{"compound": "Pm2O3", "space_group": "P-3m1", "system": "holes", "method": "HSE06", "thermopower at 900 K for a doping level of 1e+18 cm⁻³ [uV/K]": 864, "thermopower at 900 K for a doping level of 1e+19 cm⁻³ [uV/K]": 666, "thermopower at 900 K for a doping level of 1e+20 cm⁻³ [uV/K]": 469, "thermopower at 900 K for a doping level of 1e+21 cm⁻³ [uV/K]": 281}